Simulation summary

rhombohedral CsTaO3 (caesium tantalate) (space group No. 148) (temperature: 300) was studied in Boltzmann equation in PET-MAD, on a structure that the potential relaxed and DFT didn't, where its MLIP-BTE ⟨κ_lat⟩ at 300 K equals 2.45 W m⁻¹ K⁻¹, its MLIP-BTE lattice thermal conductivity κL in the best-conducting direction at 300 K equals 3.17 W m⁻¹ K⁻¹, its smallest principal value of the MLIP-based BTE lattice thermal conductivity tensor at 300 K equals 1.02 W m⁻¹ K⁻¹, its ratio of maximum to minimum directional lattice thermal conductivity at 300 K from the Boltzmann transport equation with a machine learning interatomic potential equals 3.11, its directionally averaged lattice thermal conductivity κL of the isotopically pure crystal at 300 K from the phonon BTE with an ML potential equals 2.46 W m⁻¹ K⁻¹ and its mean relative phonon linewidth at 300 K (BTE, machine-learning potential) equals 3.01 %.
Within Boltzmann equation in PET-MAD, on a structure that the potential relaxed and DFT didn't, hexagonal K1 Nb1 O2 (space group No. 194) (temperature: 300) is found to have a MLIP-BTE ⟨κ_lat⟩ at 300 K of 28.76 W m⁻¹ K⁻¹, a MLIP-BTE lattice thermal conductivity κL in the best-conducting direction at 300 K of 38.44 W m⁻¹ K⁻¹, a smallest principal value of the MLIP-based BTE lattice thermal conductivity tensor at 300 K of 9.39 W m⁻¹ K⁻¹, a ratio of maximum to minimum directional lattice thermal conductivity at 300 K from the Boltzmann transport equation with a machine learning interatomic potential of 4.09, a directionally averaged lattice thermal conductivity κL of the isotopically pure crystal at 300 K from the phonon BTE with an ML potential of 29.43 W m⁻¹ K⁻¹ and a mean relative phonon linewidth at 300 K (BTE, machine-learning potential) of 0.56 %.
Within Boltzmann equation in PET-MAD, on a structure that the potential relaxed and DFT didn't, trigonal Mg12 S21 Se2 (space group No. 143) (temperature: 300) is found to have a MLIP-BTE ⟨κ_lat⟩ at 300 K of 1.53 W m⁻¹ K⁻¹, a MLIP-BTE lattice thermal conductivity κL in the best-conducting direction at 300 K of 1.61 W m⁻¹ K⁻¹, a smallest principal value of the MLIP-based BTE lattice thermal conductivity tensor at 300 K of 1.39 W m⁻¹ K⁻¹, a ratio of maximum to minimum directional lattice thermal conductivity at 300 K from the Boltzmann transport equation with a machine learning interatomic potential of 1.16, a directionally averaged lattice thermal conductivity κL of the isotopically pure crystal at 300 K from the phonon BTE with an ML potential of 1.55 W m⁻¹ K⁻¹ and a mean relative phonon linewidth at 300 K (BTE, machine-learning potential) of 2.32 %.
Within Boltzmann equation in PET-OMat, on a structure that the potential relaxed and DFT didn't, orthorhombic Cu1 Mg1 O6 Pt2 (space group No. 65) (temperature: 300) is found to have a MLIP-BTE ⟨κ_lat⟩ at 300 K of 23.71 W m⁻¹ K⁻¹, a MLIP-BTE lattice thermal conductivity κL in the best-conducting direction at 300 K of 35.98 W m⁻¹ K⁻¹, a smallest principal value of the MLIP-based BTE lattice thermal conductivity tensor at 300 K of 12.87 W m⁻¹ K⁻¹, a ratio of maximum to minimum directional lattice thermal conductivity at 300 K from the Boltzmann transport equation with a machine learning interatomic potential of 2.80, a directionally averaged lattice thermal conductivity κL of the isotopically pure crystal at 300 K from the phonon BTE with an ML potential of 24.02 W m⁻¹ K⁻¹ and a mean relative phonon linewidth at 300 K (BTE, machine-learning potential) of 1.38 %.
Within Boltzmann equation in PET-MAD, on a structure that the potential relaxed and DFT didn't, tetragonal Al1 Be2 Cu1 Te4 (space group No. 82) (temperature: 300) is found to have a MLIP-BTE ⟨κ_lat⟩ at 300 K of 17.30 W m⁻¹ K⁻¹, a MLIP-BTE lattice thermal conductivity κL in the best-conducting direction at 300 K of 17.90 W m⁻¹ K⁻¹, a smallest principal value of the MLIP-based BTE lattice thermal conductivity tensor at 300 K of 16.10 W m⁻¹ K⁻¹, a ratio of maximum to minimum directional lattice thermal conductivity at 300 K from the Boltzmann transport equation with a machine learning interatomic potential of 1.11, a directionally averaged lattice thermal conductivity κL of the isotopically pure crystal at 300 K from the phonon BTE with an ML potential of 18.19 W m⁻¹ K⁻¹ and a mean relative phonon linewidth at 300 K (BTE, machine-learning potential) of 0.99 %.
cubic Ba2 Fe1 O6 Sb1 (space group No. 225) (temperature: 300, grain: 50) was studied in Boltzmann equation in PET-OMat, on a structure that the potential relaxed and DFT didn't, where its MLIP-BTE ⟨κ_lat⟩ at 300 K equals 5.50 W m⁻¹ K⁻¹, its MLIP-BTE lattice thermal conductivity κL in the best-conducting direction at 300 K equals 5.50 W m⁻¹ K⁻¹, its smallest principal value of the MLIP-based BTE lattice thermal conductivity tensor at 300 K equals 5.50 W m⁻¹ K⁻¹, its ratio of maximum to minimum directional lattice thermal conductivity at 300 K from the Boltzmann transport equation with a machine learning interatomic potential equals 1.00, its directionally averaged lattice thermal conductivity κL of the isotopically pure crystal at 300 K from the phonon BTE with an ML potential equals 5.52 W m⁻¹ K⁻¹ and its mean relative phonon linewidth at 300 K (BTE, machine-learning potential) equals 2.55 %.
trigonal Be1 S2 Zn1 (space group No. 156) (temperature: 300) was studied in Boltzmann equation in PET-MAD, on a structure that the potential relaxed and DFT didn't, where its MLIP-BTE ⟨κ_lat⟩ at 300 K equals 28.03 W m⁻¹ K⁻¹, its MLIP-BTE lattice thermal conductivity κL in the best-conducting direction at 300 K equals 30.25 W m⁻¹ K⁻¹, its smallest principal value of the MLIP-based BTE lattice thermal conductivity tensor at 300 K equals 23.59 W m⁻¹ K⁻¹, its ratio of maximum to minimum directional lattice thermal conductivity at 300 K from the Boltzmann transport equation with a machine learning interatomic potential equals 1.28, its directionally averaged lattice thermal conductivity κL of the isotopically pure crystal at 300 K from the phonon BTE with an ML potential equals 30.22 W m⁻¹ K⁻¹ and its mean relative phonon linewidth at 300 K (BTE, machine-learning potential) equals 0.70 %.
monoclinic Be1 Cs2 Sn1 Te4 (space group No. 15) (temperature: 300) was studied in Boltzmann equation in PET-MAD, on a structure that the potential relaxed and DFT didn't, where its MLIP-BTE ⟨κ_lat⟩ at 300 K equals 0.35 W m⁻¹ K⁻¹, its MLIP-BTE lattice thermal conductivity κL in the best-conducting direction at 300 K equals 0.44 W m⁻¹ K⁻¹, its smallest principal value of the MLIP-based BTE lattice thermal conductivity tensor at 300 K equals 0.22 W m⁻¹ K⁻¹, its ratio of maximum to minimum directional lattice thermal conductivity at 300 K from the Boltzmann transport equation with a machine learning interatomic potential equals 2.01, its directionally averaged lattice thermal conductivity κL of the isotopically pure crystal at 300 K from the phonon BTE with an ML potential equals 0.35 W m⁻¹ K⁻¹ and its mean relative phonon linewidth at 300 K (BTE, machine-learning potential) equals 3.41 %.